Calculated properties

| Formula | System | Method | Remark | Quadrupole coupling C_Q of ¹⁷O [MHz] |
|---|---|---|---|---|
| InGaZnO4 (amorphous) | O atom (bonded to 1 In and 3 Zn; 3.22 Å from the defect) at an O vacancy holding one H (charge -1; as H on metal; the missing O was bonded to 2 In, 1 Ga and 1 Zn; nearest metals Zn at 1.6 Å, Ga at 2.2 Å, In at 2.4 Å, Ga at 3.1 Å and In at 3.3 Å) | HSE06 on r²SCAN geometries | such values missed their lab check; a learned potential made the glass; metals trap two of the electrons, and in HSE06 such forms are almost never as stable as charge +1 | 3.10 |